{"compound": "α-cristobalite SiO₂ (101) with silanol number αOH = 4.9 nm⁻² (single silanols)", "system": "O atom (in CH2O; bonded to C, and to Si of the surface) of reacted HCHO (turned into CH3O2 (with OH from the slab, on Si)), coverage = 0.61/nm2", "method": "r²SCAN on r²SCAN+rVV10 geometries", "remark": "other products may be lower", "O Bader charge (ground state) [e]": -1.42, "final-state partial charge on O from Bader analysis, including the charge of the core hole [e]": -0.79, "number of electrons gained by the adsorbate on core-hole formation from Bader analysis, which overestimates the charge transfer": 0.27}
{"compound": "monoclinic hafnium oxide", "system": "tin–aluminum defect pair (Sn_{Hf}–Al_{Hf}), charge -1, atom: O with 1 Al at 1.92 Å, 1 Sn at 2.07 Å and 1 Hf at 2.14 Å, 1.9 Å from the defect", "method": "r2SCAN", "net Bader charge on O in the ground state [e]": -1.40, "Δq_Bader(O) relative to the pristine bulk [e]": -0.11}
{"compound": "α-Al2O3", "space_group": "R-3c", "system": "Ge on Al's site next to a vacancy of O, charge +1, atom: O with 3 Al at 1.87 to 1.98 Å and 1 Ge at 1.91 Å, 1.9 Å from the defect", "method": "r2SCAN", "net Bader charge on O in the ground state [e]": -1.54, "Δq_Bader(O) relative to the pristine bulk [e]": 0.14}